Calculated properties

Formula & System & Method & Remark & Highest harmonic wavenumber of the defect's atoms, with the host held [cm-1] & Bader charge of that O [e] \\
\hline
interstitial O in amorphous InGaZnO4 (cooled at 270 K/ps) & charge -2, as an oxide ion, with O bonded to Ga at 1.79 Å, Ga at 1.88 Å, In at 2.23 Å & r²SCAN & a learned potential made the glass & 724 & -1.31 \\